Q: What does r2SCAN give for Sr2ScS3 (P-3m1)?
A: The bulk resistivity times mean free path along the axis where the product is largest is 136 ×10⁻¹⁶ Ω m².

Q: What does r2SCAN give for V3Te4 (C2/m)?
A: The bulk resistivity times mean free path along the axis where the product is largest is 60.7 ×10⁻¹⁶ Ω m² and the current spin polarisation P is 84 %.

Task: estimate the r2SCAN result for Mn2Pd4AlSn (R-3m).
Answer: bulk resistivity times mean free path along the axis where the product is largest 13.8 ×10⁻¹⁶ Ω m² and current spin polarisation P 45 %

Task: estimate the r2SCAN result for AlCu (Pmmn).
Answer: bulk resistivity times mean free path along the axis where the product is largest 19.5 ×10⁻¹⁶ Ω m²

Task: estimate the r2SCAN result for Ag2Mg15La2 (R-3m).
Answer: bulk resistivity times mean free path along the axis where the product is largest 30.5 ×10⁻¹⁶ Ω m²

Task: estimate the r2SCAN result for GaNi3La4 (Pmm2).
Answer: bulk resistivity times mean free path along the axis where the product is largest 35.2 ×10⁻¹⁶ Ω m²

Q: What does r2SCAN give for Ir3RuLa2Si4 (P-4m2)?
A: The bulk resistivity times mean free path along the axis where the product is largest is 26.8 ×10⁻¹⁶ Ω m².

Q: What does r2SCAN give for Zn9Pd2Ni (P-1)?
A: The bulk resistivity times mean free path along the axis where the product is largest is 13.9 ×10⁻¹⁶ Ω m².

Task: estimate the r2SCAN result for La3Ga2Si2 (C2/m).
Answer: bulk resistivity times mean free path along the axis where the product is largest 44.2 ×10⁻¹⁶ Ω m²

Q: What does r2SCAN give for Sr3Pt7Sn2 (R-3m)?
A: The bulk resistivity times mean free path along the axis where the product is largest is 41.1 ×10⁻¹⁶ Ω m².

Q: What does r2SCAN give for BiSn5In7 (Cm)?
A: The bulk resistivity times mean free path along the axis where the product is largest is 26.0 ×10⁻¹⁶ Ω m².

Q: What does r2SCAN give for Al2Ca2SrGe2 (Immm)?
A: The bulk resistivity times mean free path along the axis where the product is largest is 304 ×10⁻¹⁶ Ω m².